According to r2SCAN, In_Si at the Al(001)/Si(001) interface (1.69×10¹⁴ per cm²) (remark: another sort of site lies lower; a lone dopant may differ; an idealized interface; this method failed its lab check) has a dopant-induced shift of the electron Schottky barrier of -0.02 eV.

At the r2SCAN level, Sb-for-Si substitution at the TiSi2(111)/Si(001) interface, TiSi2 in the C54 phase (0.56×10¹⁴ per cm²) (remark: an idealized interface; this method failed its lab check) shows a dopant-induced shift of the electron Schottky barrier of 0.00 eV.

According to r2SCAN, P in place of Si at the interface of C49-TiSi2(131) on Si(111) (1.3×10¹⁴ per cm²) (remark: an idealized interface; this method failed its lab check) has a dopant-induced shift of the electron Schottky barrier of -0.17 eV.

At the HSE06 level, C in place of N at the interface of ZrB2(0001) on GaN(0001) (2.85×10¹⁴ per cm²) (remark: a lone dopant may differ; an idealized interface; the same calculation in r2SCAN failed its lab check on Si and Ge) shows a dopant-induced shift of the electron Schottky barrier of 0.07 eV.

At the r2SCAN level, Si→S substitution at the TiSi(001)/Si(111) junction interface (1.95×10¹⁴ per cm²) (remark: a lone dopant may differ; an idealized interface; this method failed its lab check) shows a dopant-induced shift of the electron Schottky barrier of -0.10 eV.

According to r2SCAN, interfacial Sn_Si in the C49-TiSi2(010)/Si(001) contact (0.84×10¹⁴ per cm²) (remark: an idealized interface; this method failed its lab check) has a dopant-induced shift of the electron Schottky barrier of 0.04 eV.

At the r2SCAN level, C49-TiSi2(021)/Si(110):Zr_Ti, interface site (1.19×10¹⁴ per cm²) (remark: an idealized interface; this method failed its lab check) shows a dopant-induced shift of the electron Schottky barrier of -0.02 eV.

At the r2SCAN level, Al(001) contact on As-terminated GaAs(001) with As replaced by Te at the interface (1.56×10¹⁴ per cm²) (remark: an idealized interface; this method failed its lab check on Si and Ge) shows a dopant-induced shift of the electron Schottky barrier of -0.29 eV.

According to r2SCAN, Si→B substitution at the ZrSi2(010)/Si(001) junction interface (0.42×10¹⁴ per cm²) (remark: an idealized interface; this method failed its lab check) has a dopant-induced shift of the electron Schottky barrier of 0.08 eV.

According to r2SCAN, B_Si at the Al(001)/Si(001) interface (0.42×10¹⁴ per cm²) (remark: an idealized interface; this method failed its lab check) has a dopant-induced shift of the electron Schottky barrier of 0.02 eV.

According to r2SCAN, Si→Se substitution at the TiSi(001)/Si(111) junction interface (0.49×10¹⁴ per cm²) (remark: an idealized interface; this method failed its lab check) has a dopant-induced shift of the electron Schottky barrier of -0.04 eV.

According to r2SCAN, Zr in place of Pt at the interface of PtSi(001) on Si(001) (0.84×10¹⁴ per cm²) (remark: the Fermi level reaches a band edge; an idealized interface; this method failed its lab check) has a dopant-induced shift of the electron Schottky barrier of -0.09 eV.

According to HSE06, interfacial H interstitial, Ti5Si3(10-11) on Si(001) (1.69×10¹⁴ per cm²) (remark: an idealized interface; the same calculation in r2SCAN failed its lab check) has a dopant-induced shift of the electron Schottky barrier of -0.02 eV.

According to r2SCAN, C in place of As at the interface of TiN(001) on In0.5Ga0.5As(001) (0.72×10¹⁴ per cm²) (remark: the Fermi level reaches a band edge; an idealized interface; this method failed its lab check on Si and Ge) has a dopant-induced shift of the electron Schottky barrier of 0.48 eV.

According to HSE06, ErAs(001)/GaAs(001) interface with As termination and O substituted for As (1.56×10¹⁴ per cm²) (remark: the Fermi level reaches a band edge; a coarse k-mesh; a lone dopant may differ; an idealized interface; the same calculation in r2SCAN failed its lab check on Si and Ge) has a dopant-induced shift of the electron Schottky barrier of -0.03 eV.

At the r2SCAN level, Al in place of Si at the interface of WSi2(110) on Si(111) (0.49×10¹⁴ per cm²) (remark: an idealized interface; this method failed its lab check) shows a dopant-induced shift of the electron Schottky barrier of 0.06 eV.